## SnPS3 (R-3, #148)
HSE results
computed band gap: 2.1 eV

## AlZr3N (Cmcm, #63), under uniaxial strain of +1.5% in the [001] direction
LDA results
computed band gap: 0.0 eV